Within r2SCAN+rVV10, a surface Ta atom (bonded to H and 5 N; 0.5 Å below the adsorbate-free surface's top heavy atom) beside reacted EtCOOH (split into C3H5O2 (on Ta) and H (on Ta)) on clean c-TaN(100) with a distorted structure (coverage 0.65 × 10¹⁴ cm⁻²) (remark: the thin slab distorts; the surface is metastable, as it has a lower form; other products may be lower) is found to have a Ta–H bond length of 1.79 Å, a min. Ta-N bond distance of 2.11 Å and a longest Ta–N bond length of 2.35 Å.